Simulation summary

Task: estimate the transition-state theory on rev-vdW-DF2//r2SCAN+rVV10 result for the reaction MoCl5 → MoCl4* + Cl* at a full inhibitor layer of butylphosphonic acid (bound by BuPO3H2 + OH* → PC4H10O3* + H2O; 5.4 per nm²), less one molecule per cell, on amorphous Al2O3 with 7.2 OH per nm² (1.11 nm² cell, gas at 10 Pa) (remark: not checked against measurements; an unconfirmed saddle; one patch of a glass that a learned potential made; the reference layer relaxed to a lower form; the slab has a lower form; with estimated vibrations).
Answer: log10 of the first-order rate constant for reaction of the adsorbed species, in s⁻¹, at 400 °C -2.9

Q: What does transition-state theory on optB88-vdW//r2SCAN+rVV10 give for the reaction [C11H19O2]* + MoCl5 → Cl* + [C11H19O2]MoCl4 at a full inhibitor layer of 2,2,6,6-tetramethyl-3,5-heptanedione (enol) (bound by Hthd + NH2* → C11H19O2* + NH3; 1.7 per nm²) on a-Si$_3$N$_4$ with 4.3 NH$_2$/nm² and 4.3 NH/nm² (at a gas pressure of 10 Pa, in a 1.16 nm² simulation cell) (remark: not checked against measurements; a structure isn't fully relaxed; from a constrained structure, not a true saddle; its edge-sharing tetrahedra may be unusually reactive; its electronic state is in doubt; one patch of a glass that a learned potential made; the slab has a lower form; with estimated vibrations)?
A: The log10 of the first-order rate constant for reaction of the adsorbed species, in s⁻¹, at 400 °C is -28.8.

Task: estimate the transition-state theory on HSE06-D3(BJ)//r2SCAN+rVV10 result for the reaction [C4H12NSi]* + Ru(C6H6)(chd) → [C4H12NSi]Ru(C6H6)* + chd (Ru(C6H6)(chd) = (benzene)(1,3-cyclohexadiene)ruthenium) at a full inhibitor layer of bis(dimethylamino)dimethylsilane (bound by SiMe2(NMe2)2 + H* → SiC4H12N* + C2H7N; 2.1 per nm²), less one molecule per cell, on amorphous SiO$_2$ with 4.1×10¹⁴ OH/cm² (at a gas pressure of 10 Pa, in a 1.45 nm² simulation cell) (remark: not checked against measurements; a spectator ligand has slipped on or left its metal; an unconfirmed saddle; one patch of a glass that a learned potential made; the reference layer relaxed to a lower form; the slab has a lower form; with estimated vibrations).
Answer: log10 of the first-order rate constant for reaction of the adsorbed species, in s⁻¹, at 250 °C -14.9

Task: estimate the transition-state theory on optB88-vdW//r2SCAN+rVV10 result for the reaction Ru(dmbd)(CO)3 → Ru(dmbd)(CO)2* + CO* (Ru(dmbd)(CO)3 = tricarbonyl(2,3-dimethylbutadiene)ruthenium) at a full inhibitor layer of trimethoxy(propyl)silane (bound by Si(nPr)(OMe)3 → SiC6H15O3* + ½ H2; 1.9 per nm²) on clean Ru(0001) (at a gas pressure of 10 Pa, in a 1.57 nm² simulation cell) (remark: not checked against measurements; from a constrained structure, not a true saddle; the inhibitors move aside, over an unknown barrier; the top may be a constrained point on the way into the layer; with estimated vibrations).
Answer: log10 of the first-order rate constant for reaction of the adsorbed species, in s⁻¹, at 250 °C -18.5

Task: estimate the transition-state theory on optB88-vdW//r2SCAN+rVV10 result for the reaction O-[C3H7Cl2Si]* + HfCp(NMe2)3 → O-Hf(C5H5)(NMe2)2* + [C3H7Cl2Si]NMe2 (HfCp(NMe2)3 = (cyclopentadienyl)tris(dimethylamido)hafnium) at a full inhibitor layer of trichloro(propyl)silane (bound by Si(nPr)Cl3 + H* → SiC3H7Cl2* + HCl; 2.5 per nm²) on amorphous HfO2 with 6.7 OH per nm² (1.19 nm² cell, gas at 10 Pa) (remark: not checked against measurements; from a constrained structure, not a true saddle; one patch of a glass that a learned potential made; with estimated vibrations).
Answer: log10 of the first-order rate constant for reaction of the adsorbed species, in s⁻¹, at 250 °C -25.9

Q: What does transition-state theory on rev-vdW-DF2//r2SCAN+rVV10 give for the reaction MoO2Cl2 → MoO2Cl2* (between the inhibitors) at a full inhibitor layer of pyridine (bound by pyridine → C5H4N* + ½ H2; 4.7 per nm²), less one molecule per cell, on clean W(110) (at a gas pressure of 10 Pa, in a 1.48 nm² simulation cell) (remark: not checked against measurements; from a constrained structure, not a true saddle; the inhibitors move aside, over an unknown barrier; the top may be a constrained point on the way into the layer; with estimated vibrations)?
A: The log10 of the first-order rate constant for reaction of the adsorbed species, in s⁻¹, at 400 °C is 4.0.